When the third transition state in the aqueous cleavage of the Si-F bond of Si(OH)3-F by water (2 further explicit waters, in pure water, associative path; at this point: Si-F breaks and 2 H transfers) is calculated with ωB97M-V/SMD//B3LYP-D4, the WBI(Si–F_leaving) is 0.24, the intrinsic atomic orbital (IAO) charge on the Si center is 1.92 e and the IAO charge q(F) of the leaving atom is -0.62 e.